First-principles data

At the HSE06 level, orthorhombic NiCo4Ru(010) [Amm2] (d_slab = 6.3 Å) shows a magnetic moment of 1.74 μB per atom.
According to PBEsol, the (11-20) surface of Pt2NiCu5 [R3m] (3.9 Å film) has a density of states within about 0.2 eV of the Fermi level of 0.863 states/eV per atom, a spin polarisation near the Fermi level of -42.96 % and a largest spin moment on one atom of 0.790 μB.
According to vdW-DF3-opt1, monoclinic Zn3Y6SiGe2 [C2/m] has a formation energy of -0.59 eV per atom.
At the PBEsol level, orthorhombic Ca2CdSbBi [Cmc2_1] shows a lowest optical phonon at the zone centre (negative if imaginary) of 38.48 cm⁻¹.
According to LDA, cubic Ir3Fe [Pm-3m] has a density of states within about 0.4 eV of the Fermi level of 1.162 states/eV per atom and a spin polarisation near the Fermi level of 0.64 %.
According to HISS+SOC, a freestanding sheet of monoclinic RhTeBr [C2/m] (number of layers: 1) has an electron affinity of 4.10 eV.
According to r2SCANh, MgZn3Si2O8 [C2] has a calculated widest gap near the Fermi level of 4.618 eV and a calculated gap between filled and empty levels of 4.618 eV.
According to PET-MAD-S 1.6+D3(BJ) (machine-learned potential), Pb_Ga (site 1 of 5) in trigonal Ga5In3Sb8 [P3m1] (1 of 15 replaced) has a substitution energy of 0.94 eV.
According to r2SCAN+rVV10, tetragonal ScLiK2Cl6(100) [I4/m] (d_slab = 3.4 Å) has an ionization energy of 6.74 eV.
According to PBEsol, Ru_Al⁰ (next to 4 Rh and 4 Ru) in tetragonal Al6CoRh3Ru2 [I4/mmm] (calculated in a cell of 24 atoms) (remark: doubtful) has a net spin moment of the cell of 1.62 μB.
According to HSE06, N_C (next to 1 C) in monoclinic YC2 [C2/m] (1 of 16 replaced) has a density of states within about 0.4 eV of the Fermi level of 0.110 states/eV per atom.
According to vdW-DF-C09, monoclinic WMo3O12 [Cm] (remark: doubtful) has a hole mass (harmonic mean over directions) of 1.696 m_e.
According to MS0, the (001) surface of Sc2TiMnSi2 [P-4m2] (14.1 Å film) (remark: doubtful) has a magnetic moment of 0.21 μB per atom.
At the mBEEF level, a (001) slab of Ga2Ir4SrGe4 (thickness ≈ 9 Å, indices referred to the ordered cell, Pb substituted for the outermost Ge) shows a density of states within about 0.2 eV of the Fermi level of 0.386 states/eV per atom.
According to LAK, trigonal Zn8AgMg3 [P3m1] has a density of states within about 0.4 eV of the Fermi level of 0.223 states/eV per atom.
According to N12-SX, the (110) surface of Cs2LuAgF6 [Fm-3m] (12.9 Å film) has an ionization energy of 6.62 eV.
At the HSE06+D3 level, trigonal Al2Mg2S2Se3 [P-3m1] shows a volume of 22.0 Å³ per atom.
At the BLYP level, As_Ti in tetragonal TiSn2O4 [P4_2/mbc] (1 of 4 replaced) (remark: doubtful: the k-mesh, or the interpolation on it, may be too coarse) shows a net spin moment of the cell of 0.496 μB and a largest spin moment on one atom of 0.245 μB.
According to mBEEF, hexagonal GaCuMn(10-10) [P-62m] (d_slab = 20.1 Å) has a density of states within about 0.2 eV of the Fermi level of 0.490 states/eV per atom, a spin polarisation near the Fermi level of -35.69 % and a largest spin moment on one atom of 4.033 μB.
According to MACE-MPA-0 (machine-learned potential), orthorhombic Nb2TaGe6 [C222] has a volume of 16.3 Å³ per atom.
According to MACE-MPA-0 (machine-learned potential), monoclinic Mn3NaO6 [C2/m] has a volume of 13.0 Å³ per atom.
At the r2SCAN+rVV10 level, monoclinic Al4NiSc(110) [P2_1/m] (d_slab = 11.4 Å) shows a surface energy of 1.88 J/m².
At the HSE12 level, Nb_V in tetragonal W2VSi6 [I4/mmm] (1 of 4 replaced) shows a density of states within about 0.4 eV of the Fermi level of 0.175 states/eV per atom.
According to HSE06, the (11-20) surface of CaHgBr2 [R-3m] (4.1 Å film) has an ionization energy of 6.02 eV.